Calculated properties

Task: estimate the PBEsol result for the (0001) surface of VW8Mo4 (R-3m) (11.7 Å film).
Answer: surface energy σ 3.6 J m⁻²

Q: What does PBEsol give for monoclinic Zn2Rh4Sr3 (No. 12)?
A: The Debye temperature from elastic constants is 261.8 K.

Task: estimate the HSE06 result for tetragonal CuNi2(001) surface (No. 141) (10.5 Å film).
Answer: calculated band-gap energy 0.0 eV

Task: estimate the HSE06 result for In on the Sr site (site 2 of 2) in α-SrSiO3 (No. 15) (1 in 6).
Answer: energy of substitution 5.8 eV

Task: estimate the r2SCAN result for cubic W3Ta5 (No. 229).
Answer: cell volume per atom 17 Å^3/atom

Task: estimate the PBEsol result for a neutral missing Hf atom in hexagonal Pd6HfSc (No. 194) (32-atom cell).
Answer: DOS within ~0.4 eV of EF 0.688 states/eV per atom

Q: What does PBEsol give for tetragonal TcRb2Cl2Br4(101) surface (No. 139) (17.5 Å film)?
A: The DOS within ~0.2 eV of EF is 1.317 states/eV per atom.

Q: What does HSE06 give for orthorhombic Zn3Sr(100) surface (No. 59) (4.3 Å film)?
A: The calculated band-gap energy is 0.0 eV.

Q: What does r2SCAN give for a (10-10) film of Hf6Sb2As (about 13 Å thick (on the ordered crystal's own axes), with Zr for the outermost Hf)?
A: The calculated band-gap energy is 0.0 eV.

Task: estimate the r2SCAN-L result for tetragonal Ru2SrP2 (No. 139).
Answer: DOS within ~0.4 eV of EF 0.345 states/eV per atom

Task: estimate the PBEsol result for Co on the Ni site (site 1 of 5) in tetragonal Ni14MnMo (No. 123) (1 in 28).
Answer: energy of substitution 0.1 eV

Q: What does r2SCAN+rVV10 give for Ni substituting for Rh in RhPtGe (F-43m) (1 in 8)?
A: The DOS within ~0.4 eV of EF is 0.312 states/eV per atom.

Q: What does r2SCAN give for a neutral missing B atom (site 3 of 4) in rhombohedral GaB4P5 (No. 160) (40-atom cell, from the pure elements)?
A: The defect formation energy is 3.5 eV.

Q: What does N12 give for Sb on the Bi site in orthorhombic BiSn3Cu4 (No. 25) (1 in 4)?
A: The DOS within ~0.4 eV of EF is 0.358 states/eV per atom.

Q: What does PBEsol give for rhombohedral Ni3Fe4 (No. 160)?
A: The cell volume per atom is 11 Å^3/atom.

Task: estimate the HSE06 result for monoclinic Hf2N2O (No. 11).
Answer: unit-cell parameter a 4.254 Å, b-axis length 3.433 Å, c 8.670 Å, volumetric mass density 10.70 g/cc, average nearest-neighbor distance ⟨dNN⟩ 2.063 Å and lattice parameter β (conventional cell) 100.5 deg

Q: What does TPSS give for cubic InFe4Ta (No. 216)?
A: The DOS within ~0.4 eV of EF is 0.735 states/eV per atom, the spin polarization ratio near the Fermi energy is -0.16 % and the max. atomic spin moment ms is 1.930 μB.

Q: What does r2SCAN+rVV10 give for orthorhombic VNbO5 (No. 31) (remark: doubtful: it includes the strain energy of another functional's geometry)?
A: The enthalpy of formation is -2.7 eV per atom.

Task: estimate the MACE-MPA-0 (machine-learned potential) result for triclinic Mo2W2Ta3(100) surface (No. 2) (8.1 Å film).
Answer: surface energy σ 3.2 J m⁻²

Task: estimate the HSE12 result for delta-WC.
Answer: DOS within ~0.4 eV of EF 0.081 states/eV per atom

Q: What does MN15-L give for 4H-NbSe2 (P-6m2)?
A: The DOS within ~0.4 eV of EF is 0.726 states/eV per atom.

Q: What does vdW-DF3-opt1 give for orthorhombic Mo6Nb5Ta(001) surface (No. 71) (20.3 Å film)?
A: The DOS within ~0.2 eV of EF is 0.744 states/eV per atom.

Task: estimate the PBEsol result for tetragonal Cu2NiIr(110) surface (No. 99) (9.2 Å film).
Answer: DOS within ~0.2 eV of EF 1.268 states/eV per atom

Task: estimate the SevenNet-0 (machine-learned potential) result for trigonal TlMgO6I (No. 149).
Answer: bulk elastic modulus 97 GPa